GaInZnO$_4$ (space group R3m), La$_\text{In}$, ordered cell, neutral defect by r²SCAN + T-matrix (remark: not checked against measurements; the real, disordered material conducts heat much less well) -> resonant phonon-scattering frequency 1.6 THz
diamond cubic Si, Te$_\text{Si}$, in the q = +2 charge state by HSE06 (partly with r²SCAN force constants) + T-matrix (remark: not checked against measurements) -> resonant phonon-scattering frequency 2.7 THz
cubic AlAs, C$_\text{Al}$, in the q = +1 charge state by PBEsol (partly with r²SCAN force constants) + T-matrix (remark: not checked against measurements; the defect's scattering is probably a little low; a weak resonance can come from the cell's size) -> resonant phonon-scattering frequency 4.1 THz
4H-SiC (space group P63mc), F on C's site, 4H polytype, hexagonal (h) C site, charge +1, F relaxed off the site by PBEsol (partly with r²SCAN force constants) + T-matrix (remark: not checked against measurements; the defect's scattering is probably a little low; a weak resonance can come from the cell's size; from a small supercell, whose images affect the defect strongly; rough, as an atom is too loosely held to be harmonic) -> resonant phonon-scattering frequency 3.4 THz
wurtzite AlN (space group P6$_3$mc), Ta$_\text{Al}$, charge-neutral, N↑ − N↓ = 2 by r²SCAN + T-matrix (remark: not checked against measurements; leaves out scattering by the defect's spin or reorientation) -> resonant phonon-scattering frequency 2.7 THz
zinc-blende BP (space group F-43m), interstitial H, charge -1 by PBEsol (partly with r²SCAN force constants) + T-matrix (remark: not checked against measurements; from a small supercell, whose images affect the defect strongly) -> resonant phonon-scattering frequency 6.3 THz
cubic diamond (C), Gd$_\text{C}$, in the q = -1 charge state by r²SCAN + T-matrix (remark: not checked against measurements) -> resonant phonon-scattering frequency 3.3 THz
zinc-blende AlP, Mo$_\text{Al}$, charge state +1, 2 unpaired electrons by r²SCAN + T-matrix (remark: not checked against measurements; the defect's scattering is probably a little low; a weak resonance can come from the cell's size; leaves out scattering by the defect's spin or reorientation) -> resonant phonon-scattering frequency 2.8 THz
BN (space group F-43m), interstitial Si, neutral by PBEsol (partly with r²SCAN force constants) + T-matrix (remark: not checked against measurements; from a small supercell, whose images affect the defect strongly) -> resonant phonon-scattering frequency 5.1 THz
cubic BAs (space group F$\bar{4}$3m), Sn$_\text{As}$, in the q = -1 charge state by r²SCAN + T-matrix (remark: not checked against measurements) -> resonant phonon-scattering frequency 4.0 THz
tetragonal rutile SnO$_2$, Hf$_\text{Sn}$, neutral charge state by r²SCAN + T-matrix (remark: not checked against measurements) -> resonant phonon-scattering frequency 2.4 THz
zinc-blende GeSi (space group F-43m), interstitial Cu, ordered model, charge +1 by HSE06 (partly with r²SCAN force constants) + T-matrix (remark: not checked against measurements; the real, disordered material conducts heat much less well) -> resonant phonon-scattering frequency 1.9 THz